Calculated properties

rhombohedral bismuth rhodium fluoride BiRhF6 [R-3, No. 148]
functional: r2SCAN
m*_DOS (electrons): 2.9 m_e
effective density of states in the conduction band at room temperature: 1.3e+20 cm⁻³
CB1–CB2 separation: 0.30 eV
hole effective mass mh*: 3.6 m_e
mdh*: 7.2 m_e
effective valence band density of states (300 K): 4.9e+20 cm⁻³

monoclinic barium indium telluride Ba3In2Te6 [C2/c, No. 15]
functional: r²SCAN+rVV10
m*_DOS (electrons): 0.95 m_e
effective density of states in the conduction band at room temperature: 2.3e+19 cm⁻³
CB1–CB2 separation: 0.11 eV
hole effective mass mh*: 1.2 m_e
mdh*: 1.3 m_e
effective valence band density of states (300 K): 3.9e+19 cm⁻³

monoclinic rubidium scandium indium sulfide Rb3Sc2InS6 [C2/m, No. 12]
functional: r²SCAN+rVV10
m*_DOS (electrons): 3.2 m_e
effective density of states in the conduction band at room temperature: 1.4e+20 cm⁻³
CB1–CB2 separation: 0.62 eV
hole effective mass mh*: 1.5 m_e
mdh*: 2.6 m_e
effective valence band density of states (300 K): 1.1e+20 cm⁻³

triclinic C6H5Cl3KNO5Ru [P-1, No. 2]
functional: r²SCAN+rVV10
m*_DOS (electrons): 23 m_e
effective density of states in the conduction band at room temperature: 2.7e+21 cm⁻³
CB1–CB2 separation: 0.00 eV
hole effective mass mh*: 19 m_e
intralayer hole effective mass: 16 m_e
mdh*: 11 m_e

monoclinic As2CaO6 [C2/c, No. 15]
functional: r2SCAN
m*_DOS (electrons): 0.46 m_e
effective density of states in the conduction band at room temperature: 7.9e+18 cm⁻³
CB1–CB2 separation: 1.48 eV
hole effective mass mh*: 2.0 m_e
mdh*: 3.2 m_e
effective valence band density of states (300 K): 1.4e+20 cm⁻³

monoclinic strontium palladium molybdenum oxide Sr2PdMoO6 [C2/m, No. 12]
functional: r2SCAN
m*_DOS (electrons): 1.1 m_e
effective density of states in the conduction band at room temperature: 2.9e+19 cm⁻³
CB1–CB2 separation: 0.96 eV
hole effective mass mh*: 2.8 m_e
mdh*: 5.9 m_e
effective valence band density of states (300 K): 3.6e+20 cm⁻³

LuBiSe3 [R3m]
functional: r²SCAN+rVV10
m*_DOS (electrons): 0.36 m_e
effective density of states in the conduction band at room temperature: 5.5e+18 cm⁻³
CB1–CB2 separation: 0.79 eV
hole effective mass mh*: 0.71 m_e
mdh*: 1.2 m_e
effective valence band density of states (300 K): 3.2e+19 cm⁻³

triclinic lanthanum cobalt chloride La6CoCl10 [P-1, No. 2]
functional: r²SCAN+rVV10
m*_DOS (electrons): 10 m_e
effective density of states in the conduction band at room temperature: 8.2e+20 cm⁻³
gap to the next-higher conduction band in the same spin channel: 0.01 eV
hole effective mass mh*: 16 m_e
mdh*: 6.6 m_e
effective valence band density of states (300 K): 4.2e+20 cm⁻³

monoclinic strontium calcium silicide Sr5Ca3Si4 [Pm, No. 6]
functional: r2SCAN
m*_DOS (electrons): 0.36 m_e
effective density of states in the conduction band at room temperature: 5.4e+18 cm⁻³
CB1–CB2 separation: 0.69 eV
hole effective mass mh*: 0.94 m_e
mdh*: 2.4 m_e
effective valence band density of states (300 K): 9.3e+19 cm⁻³

rhombohedral B2InO6Sc [R-3, No. 148]
functional: r2SCAN
m*_DOS (electrons): 0.73 m_e
effective density of states in the conduction band at room temperature: 1.6e+19 cm⁻³
CB1–CB2 separation: 0.59 eV
hole effective mass mh*: 1.7 m_e
mdh*: 4.3 m_e
effective valence band density of states (300 K): 2.3e+20 cm⁻³

tetragonal B2Ca2GeO7 [P-421m, No. 113]
functional: r2SCAN
m*_DOS (electrons): 0.61 m_e
effective density of states in the conduction band at room temperature: 1.2e+19 cm⁻³
CB1–CB2 separation: 1.56 eV
hole effective mass mh*: 8.1 m_e
mdh*: 18 m_e
effective valence band density of states (300 K): 1.9e+21 cm⁻³

trigonal cesium sodium zinc hydride Cs3NaZn2H8 [P-3m1, No. 164]
functional: r2SCAN
m*_DOS (electrons): 0.89 m_e
effective density of states in the conduction band at room temperature: 2.1e+19 cm⁻³
CB1–CB2 separation: 0.57 eV
hole effective mass mh*: 1.5 m_e
mdh*: 3.1 m_e
effective valence band density of states (300 K): 1.4e+20 cm⁻³